Calculated properties

HSEsol predicts that beryllium telluride (BeTe) in F-43m ((110)-plane biaxial strain: +3.6%, cell clamped out of plane) has a calculated direct band gap of 3.810 eV. When unstrained BeTe (F-43m) is measured, the smallest direct gap is 4.2 eV.